DFT results

crystal & system & method & remark & O-vacancy filling reaction energy vs. ½Cl$_2$ (q$_{empty}$ = 0, q$_{filled}$ = +1, E$_F$ at CBM, favorable below zero) [eV] & O-vacancy filling reaction energy vs. ½Cl$_2$ (q$_{empty}$ = +2, q$_{filled}$ = +1, E$_F$ at CBM, favorable below zero) [eV] \\
\hline
Cl occupying the oxygen site in underdense a-InGaZnO$_4$ (ρ = 4.75 g cm⁻³) & O site, original bond lengths Ga–O 1.88 Å, Zn–O 2.01 Å, In–O 2.26 and 2.45 Å & HISS & a learned potential made the glass; not checked against measurements; one site in one model & -2.13 & -2.91 \\